Computed values

With GGA-PBEsol, we obtain for vacancy-compensated La-doped Pca2₁ HfO₂, La on 6.25% of cation sites and vacancies on 1.56% of O sites (biaxially strained (+2%) (111) film, one Hf₃₀La₂O₆₃ special quasi-random supercell, monodomain state, direction 1 the long axis and direction 3 the polar axis, with P measured from fluorite) (remark: not checked against measurements) a piezoelectric charge constant d33,f of a clamped film, perpendicular to the film plane of -1.15 pm/V.
With r2SCAN meta-GGA, we obtain for Y-doped wurtzite GaN with Y on 33.3% of cation sites ((0001) film, equibiaxial strain -3%, one SQS realization (Ga₃₂Y₁₆N₄₈), single polarization domain) (remark: the same calculation in r2SCAN+rVV10 missed its lab check) a piezoelectric charge constant d33,f of a clamped film, perpendicular to the film plane of 3.59 pm/V.